Crystal & Method & Remark & EWF [eV] \\
\hline
crystalline Ag3Ni–ZrO2 interface, interfacial oxygen 4.5 nm⁻² & r²SCAN & a learned potential made the glass; this method failed its lab check & 5.413 \\